First-principles data

According to r2SCAN+rVV10, tetragonal Co4LaCaGe4 (space group P4/mmm) has a density of states within about 0.2 eV of the Fermi energy of 0.599 states/eV per atom. At the vdW-DF3-opt2 level, the (010) monoclinic GaSc5N6 surface (space group C2/m) (14.1 Å film) shows a VBM depth below vacuum of 3.79 eV. According to HSEsol, tetragonal TaTiHf2N (space group P4/mmm) has a density of states within about 0.4 eV of the Fermi energy of 0.481 states/eV per atom. According to HSE, As substituting for O (1-fold site) in tetragonal PbTiO3 (space group P4mm) (1 in 18) has a ΔE_sub of 6.05 eV. At the GGA-PBEsol level, Ca substituting for Mn in Heusler MnCo2Si (space group Fm-3m) (1 in 8) shows a density of states within about 0.4 eV of the Fermi energy of 0.401 states/eV per atom, a spin polarization around the Fermi energy of 62.88 %, a M_tot per cell of 35 Bohr magnetons and a highest spin magnetic moment among all atomic sites of 2.957 Bohr magnetons. At the HSE level, the (110) tetragonal PtRh4Ti5 surface (space group P4/mmm) (4.1 Å film) shows a density of states within about 0.2 eV of the Fermi energy of 0.704 states/eV per atom. At the LDA level, orthorhombic TiBr2I (space group Ama2) shows a magnetic moment per atom of 0.00 Bohr magnetons per atom. At the r²SCAN level, monoclinic Ga4In3P5As2 (space group Cm) shows a unit-cell parameter a of 6.983 Å, a unit cell dimension b of 4.031 Å and a c-axis length of 23.29 Å. According to GGA-PBEsol, a neutral native silicon interstitial in monoclinic ordered Ge0.125Si0.875 (space group C2/m) (48-atom cell, Ge-rich) (remark: doubtful) has a formation energy E_f of 3.15 eV. According to PET-OMAD-S (machine-learned potential), phosphorus-site tin (site 3 of 4) in trigonal AlGa2P2As (space group P3m1) (1 in 12) has a ΔE_sub of 1.82 eV. At the r²SCAN level, a neutral Li vacancy (8-fold site) in Li9NS3 (space group Pm-3m) (52-atom cell, from the pure elements) shows a formation energy E_f of 1.96 eV. At the GGA-PBEsol level, zirconium-site molybdenum in hexagonal ordered Hf0.5Zr0.5N (space group P-6m2) (1 in 9) shows a density of states within about 0.4 eV of the Fermi energy of 0.272 states/eV per atom. According to r²SCAN, triclinic Zr3S2Te2Se2 (space group P1) (remark: doubtful: it includes the strain energy of another functional's geometry) has a mixing energy relative to Zr3S2Se4 and Zr3S2Te4 in the R3 structure of 4.153 meV per atom. According to HSE, a neutral Ti vacancy (next to 8 Ti) in Ti4Rh3 (space group R-3) (28-atom cell, Rh-rich) (remark: doubtful: it includes the strain energy of another functional's geometry) has a formation energy E_f of -0.34 eV. According to r²SCAN, titanium-site lanthanum in rhombohedral Ni4Ti3 (space group R-3) (1 in 12) has a ΔE_sub of 1.42 eV. At the r²SCAN level, rhombohedral ordered Al0.75Ga0.25Sb0.75As0.25 (space group R3m) shows a calculated band gap Eg of 0.62 eV. According to GGA-PBEsol, scandium-site niobium (8-fold site) in hexagonal Sc5Ge3 (space group P63/mcm) (10% Nb) has a density of states within about 0.4 eV of the Fermi energy of 0.734 states/eV per atom. According to HSE, a neutral aluminum-on-arsenic antisite defect (site 1 of 5) in triclinic Al2Ga5As5Sb2 (space group P1) (28-atom cell, from the pure elements) (remark: doubtful: it includes the strain energy of another functional's geometry) has a formation energy E_f of 2.76 eV. At the HSE12s level, the (100) surface of TaIr5 (space group Cmmm) (7.7 Å film) shows a calculated band gap Eg of 0.00 eV. At the LDA level, cubic CrSc2H6 (space group Fm-3m) (remark: doubtful: it includes the strain energy of another functional's geometry) shows a formation energy of -0.72 eV per atom. At the HSEsol level, RbKLiAs (space group P21/m) shows an average electron effective mass of 0.18 mₑ. According to GGA-PBEsol, a neutral gold-on-germanium antisite defect (next to 4 Au and 4 Zr) in monoclinic AuZrGe2 (space group C2/m) (32-atom cell, from the pure elements) has a formation energy E_f of 0.43 eV. According to r²SCAN, S substituting for N (site 2 of 3) in Ga2Al3N5 (space group C2/m) (1 in 20) has a unit-cell parameter a of 9.402 Å, a unit cell dimension b of 4.149 Å, a c-axis length of 6.635 Å, a ⟨dNN⟩ (dopant site, 6-fold coordination) of 2.283 Å and an atomic volume change ΔΩ/Ω0 of 4.790 %. At the TASK level, a neutral scandium-on-indium antisite defect (site 2 of 2) in rhombohedral In2ScRbCl6 (space group R3) (40-atom cell) shows a calculated largest energy gap near the Fermi level of 3.587 eV and a calculated E_LUMO − E_HOMO of 0.000 eV. At the SevenNet-0 (machine-learned potential) level, tetragonal Y2CaO2 (space group I4/mmm) (remark: doubtful: it relaxed to a cell whose proportions differ from the given one's by over 8%) shows a minimum optical phonon frequency ω_min at the Γ point (imaginary modes negative) of 74.32 cm^-1. According to r²SCAN, the (100) surface of SrLaAgSe3 (space group P21/m) (15.3 Å film) has a surface energy per unit area of 0.73 J m⁻². At the GGA-PBEsol level, triclinic ordered Hf1.5Zr0.5Fe2Cu (space group P1) shows a formation energy of -0.14 eV per atom. According to PET-OMat-S (machine-learned potential), tetragonal SnPd2Ti (space group I4/mmm) has a GH of 25.75 GPa, a VRH Young's modulus of 72.81 GPa, a c11 of 194.1 GPa, a c12 of 89.22 GPa, a c13 of 136.8 GPa and a c33 of 155.2 GPa. According to mBEEF, orthorhombic InAu6Sb (space group Pmm2) has a volume per atom of 18.4 A^3/atom. According to GGA-PBEsol, the (11-20) surface of delafossite ScCuO2 (space group R-3m) (6.4 Å film) has a surface energy per unit area of 1.05 J m⁻². At the rVV10 level, a neutral tellurium-on-selenium antisite defect (site 3 of 8) in trigonal ordered Hf0.8Zr0.2Se1.6Te0.4 (space group P3m1) (45-atom cell) shows a density of states within about 0.4 eV of the Fermi energy of 0.230 states/eV per atom. According to r2SCAN+D3(BJ)-ATM, the (010) orthorhombic ordered Ge0.5Si0.5O2 surface (space group Cmmm) (12.3 Å film) has a surface energy per unit area of 1.41 J m⁻².